Q: What does r²SCAN give for the (10-11) surface of Nb2O3F3 in R-3m (ending in half a plane of OF2 over Nb)?
A: The electron work function is 5.05 eV.

Q: What does r2SCAN+rVV10 give for C10H15CaNO9P2(001) surface in P-1, No. 2 (top layer H, then O, from the bulk band edges)?
A: The valence band maximum below the vacuum level is 6.97 eV.

Task: estimate the r2SCAN with HSE06 band edges result for a substitutional Mg impurity at the Ga site in α-GaAgO2 (equilibrated with the crystal's decomposition phases).
Answer: E_form at the VBM (q = 0) 1.69 eV and E_form at the VBM (q = -1) 1.78 eV

Task: estimate the r²SCAN result for the (110) surface of Pt12Si5 in I4/m (ending in Pt over Si).
Answer: perpendicular relaxation of the outermost platinum atoms away from the slab's central plane -0.24 Å

Task: estimate the r²SCAN result for L10 ZnPt(100) surface (top layer a half-occupied layer of Pt, then Zn).
Answer: electron work function 4.34 eV

Task: estimate the r2SCAN with HSE06 band edges result for a Ga-site vacancy in Ga4AsP3 in P-43m, No. 215 (remark: further charges may be stable).
Answer: emission FWHM at 300 K for hole capture in charge state -3 0.23 eV

Task: estimate the r2SCAN+rVV10 with HSE06 band edges result for a substitutional N impurity at the Se site in Cd4TeSe3 in R3m, No. 160 (on the 3a site, fractional coordinates 0, 0, 0.06).
Answer: charge-state transition level (−1/0) referenced to the VBM 0.09 eV and charge-state transition level (−1/0) under the CBM 0.83 eV

Task: estimate the r2SCAN with HSE06 band edges result for interstitial La in GaLa3O6 in Cmc21, No. 36.
Answer: FWHM at 300 K of the luminescence from electron capture by a centre of charge +2 0.63 eV

Task: estimate the r2SCAN+rVV10 with HSE06 band edges result for interstitial Ba in Bi2MgBa2 in Cmc21, No. 36 (remark: further charges may be stable).
Answer: charge-state transition level (+1/+2) referenced to the VBM 0.92 eV, charge-state transition level (+1/+2) under the CBM 0.03 eV, charge-state transition level (0/+1) referenced to the VBM 0.94 eV and charge-state transition level (0/+1) under the CBM 0.01 eV

Q: What does HSE06 give for CdCu2SiS4(105) surface in I-42m, No. 121 (top layer S, then Cu, Si, S and S, from the bulk band edges)?
A: The valence band maximum below the vacuum level is 5.91 eV.

Task: estimate the r2SCAN+U result for Ta3TiO6(21-34) surface in R-3, No. 148 (top layer TiO2 (out of Ta3TiO6), then TaO2 (out of Ta3TiO6), TiTa2O4 (out of Ta3TiO6), Ta3O4 (out of Ta3TiO6) and Ta3TiO6).
Answer: surface energy σ 1.36 J m⁻²

Task: estimate the HSE06 result for Bi4O7(100) surface in P-1, No. 2 (top layer a half-occupied layer of Bi2O2, then BiO2, from the bulk band edges).
Answer: valence band maximum below the vacuum level 5.42 eV

Q: What does r2SCAN with HSE06 band edges give for a B-site vacancy in Sr6CaHfB6O18 in R-3, No. 148 (remark: further charges may be stable)?
A: The charge-state transition level (+1/+2) referenced to the VBM is 0.70 eV, the charge-state transition level (+1/+2) under the CBM is 5.77 eV, the charge-state transition level (0/+1) referenced to the VBM is 1.71 eV, the charge-state transition level (0/+1) under the CBM is 4.75 eV, the charge-state transition level (−1/0) referenced to the VBM is 2.40 eV and the charge-state transition level (−1/0) under the CBM is 4.07 eV.

Q: What does r²SCAN give for the (010) surface of NaUO2(BO3) in Pbcm (ending in O over U)?
A: The perpendicular relaxation of the outermost oxygen atoms away from the slab's central plane is -0.26 Å.

Q: What does r²SCAN give for a substitutional Si impurity at the Zn site complexed with a substitutional Sn impurity at the Zn site in ZnO (remark: Si_Zn–Sn_Zn(+4) may not be converged)?
A: The metastable charge-state transition level (+3/+4) referenced to the VBM is 0.72 eV.

Q: What does r2SCAN with HSE06 band edges give for Hf on the Ti site in TiHfO4 in I41/a, No. 88 (remark: Its formation energy is below zero at every Fermi level, so either the crystal takes up this defect in bulk, or a competing phase that would limit it isn't listed)?
A: The charge-state transition level (0/+2) referenced to the VBM is 0.53 eV and the charge-state transition level (0/+2) under the CBM is 4.44 eV.

Task: estimate the r2SCAN+rVV10 with HSE06 band edges result for interstitial Te in Sc2TeSe2 in Immm, No. 71.
Answer: number of singly occupied orbitals in the 0 charge state 0.00, number of singly occupied orbitals in the -1 charge state 1 and number of singly occupied orbitals in the -2 charge state 0.00

Q: What does HSE06 on a learned potential's paths give for Gd vacancy migration in AlGdO3 perovskite in Pnma, No. 62 (ion charge: 3, path: the easiest)?
A: The migration energy ΔEm is 4.30 eV.

Task: estimate the r²SCAN result for Sn3TiO8 in Immm, No. 71.
Answer: ΔHf -2.21 eV atom⁻¹

Task: estimate the r2SCAN+rVV10 result for AlLiCs2P2 in Ibam, No. 72.
Answer: ΔHf -0.79 eV atom⁻¹

Task: estimate the r2SCAN+rVV10 result for the (101) surface of MgZnSe2 in I-42d (ending in half a plane of Se over Zn, from the bulk band edges).
Answer: electron affinity 4.41 eV

Q: What does HSE06 give for Cl on O's site in C6H4N4O3Zn in P21/c (site 4e at 0.29 0.55 0.7)?
A: The charge-state transition level (0/+1) referenced to the VBM is 1.57 eV, the charge-state transition level (0/+1) under the CBM is 2.66 eV, the charge-state transition level (−1/0) referenced to the VBM is 1.87 eV and the charge-state transition level (−1/0) under the CBM is 2.36 eV.

Task: estimate the HSE06 result for Sn on S's site in SrSnS3 in Pnma (site 4c at 0.47 0.25 0.1).
Answer: charge-state transition level (+2/+4) referenced to the VBM 0.74 eV, charge-state transition level (+2/+4) under the CBM 0.87 eV, charge-state transition level (+1/+2) referenced to the VBM 0.90 eV, charge-state transition level (+1/+2) under the CBM 0.71 eV, charge-state transition level (−2/−1) referenced to the VBM 1.51 eV and charge-state transition level (−2/−1) under the CBM 0.10 eV

Q: What does r2SCAN+U give for the (11-1) surface of SrCrF6 in C2/m (ending in 2 F over SrCrF2)?
A: The on-site magnetic moment μ of the outermost Cr atoms is 1.60 Bohr magnetons.